{"formula": "gas-phase reaction FeBr → Fe + Br", "xc": "r²SCAN-D4//PBE0-D3(BJ)", "remark": "a ground state's spin is unsure", "bond dissociation enthalpy at 298 K [kJ/mol]": 314.4}
{"formula": "gas-phase reaction Ga(NMe2)2 → Ga(NMe2) + NMe2", "xc": "r²SCAN-D4//PBE0-D3(BJ)", "remark": "not checked against measurements", "bond dissociation enthalpy at 298 K [kJ/mol]": 104.1}
{"formula": "gas-phase reaction Rh(hfac)(cod) → Rh(cod) + hfac", "case": "cod: 1,5-cyclooctadiene, hfac: hexafluoroacetylacetonato", "xc": "ωB97M-V//PBE0-D3(BJ)", "remark": "not checked against measurements", "bond dissociation enthalpy at 298 K [kJ/mol]": 457.0, "Gibbs energy of reaction at 298 K and 1 bar [kJ/mol]": 388, "Gibbs energy of reaction at 500 K and 1 bar [kJ/mol]": 338, "Gibbs energy of reaction at 700 K and 1 bar [kJ/mol]": 289}
{"formula": "gas-phase reaction Zn(acnac)2 → Zn(acnac) + acnac", "case": "acnac: 4-methylamino-3-penten-2-onato", "xc": "CCSD(T)//PBE0-D3(BJ)", "remark": "not checked against measurements", "bond dissociation enthalpy at 298 K [kJ/mol]": 426.2}
{"formula": "gas-phase reaction AlEt3(PMe3) → AlEt3 + PMe3", "xc": "r²SCAN-D4//PBE0-D3(BJ)", "remark": "this method missed its lab check", "bond dissociation enthalpy at 298 K [kJ/mol]": 100.1}
{"formula": "gas-phase reaction ZrCl3 → ZrCl2 + Cl", "xc": "ωB97M(2)//PBE0-D3(BJ)", "remark": "not checked against measurements; a ground state's spin is unsure", "bond dissociation enthalpy at 298 K [kJ/mol]": 511.5}
{"formula": "gas-phase reaction BMe2(OAc) → BMe2 + OAc", "xc": "ωB97M(2)//PBE0-D3(BJ)", "remark": "not checked against measurements", "bond dissociation enthalpy at 298 K [kJ/mol]": 564.3}
{"formula": "gas-phase reaction TiCl3(NEtMe) → TiCl2(NEtMe) + Cl", "xc": "PBE0-D3(BJ)", "bond dissociation enthalpy at 298 K [kJ/mol]": 399.2, "reaction entropy at 298 K and 1 bar [J/(mol K)]": 145}